BiSnLa (Cmcm, No. 63) by r2SCAN meta-GGA → magnetic moment 0.00 μB per atom